compound	space group	theory	remark	result
Heusler Co2FeGe	-	DFT (LDA)	doubtful	mean density of states in a window of roughly ±0.2 eV centred on EF 0.720 states/eV per atom; spin polarisation in the vicinity of the Fermi level -47.24 %
rhombohedral RuPt	R-3m	DFT (LDA)	-	mean density of states in a window of roughly ±0.2 eV centred on EF 1.358 states/eV per atom; mean Fermi speed 4.509 10⁵ m/s